- cubic Fe3NTa3 (Fd-3m, no. 227): r2SCAN meta-GGA magnetization 0.88 T, spin polarization ratio at the Fermi level 94 %
- tetragonal Cr2RuTa3 (P4/mmm, no. 123): r2SCAN meta-GGA magnetization 0.11 T, spin polarization ratio at the Fermi level -45 %
- cubic AuIrTi6 (Pm-3, no. 200): r2SCAN meta-GGA magnetization 0.088 T, spin polarization ratio at the Fermi level 1 %
- Y6NiIn2 (P-62m): r2SCAN meta-GGA magnetization 0.15 T, spin polarization ratio at the Fermi level 63 %
- rhombohedral Cl6HgNpTl2 (R3, no. 146): r²SCAN+rVV10 magnetization 0.099 T
- monoclinic CFe6N2 (C2/m, no. 12): r2SCAN meta-GGA magnetization 0.68 T, spin polarization ratio at the Fermi level -7 %
- orthorhombic C12H12GdNaO12 (C222_1, no. 20): r²SCAN+rVV10 magnetization 0.21 T
- C18H8CuF4N2O4 (P-1): r²SCAN+rVV10 magnetization 0.031 T